When the 13 non-hydroxyl O atoms (those within 4 Å of the defect) at interstitial H (charge +1; as a hydroxyl; nearest metals Ga at 2.4 Å, Ga at 2.6 Å, In at 2.8 Å, In at 3.1 Å and Zn at 3.3 Å) in low-density amorphous structure of InGaZnO4 at 5.24 grams per cubic centimetre is calculated with DFT-r2SCAN (remark: not checked against measurements; a learned potential made the glass; includes a lasting rearrangement of the glass; without the cell's charged background, about 0.2 eV higher per unit of positive charge), the initial-state contribution to the mean oxygen 1s binding-energy shift from the same atoms in the absence of the defect is 0.17 eV.
We ran CCSD(T)//ωB97X-D3(BJ) on the gas-phase EI fragmentation WF5(SH) + e⁻ → [WF4(SH)]⁺ + F + 2e⁻ (remark: not checked against measurements; some of this molecule's thresholds have a large triples correction) and found that its 0 K thermochemical threshold energy is 13.01 eV.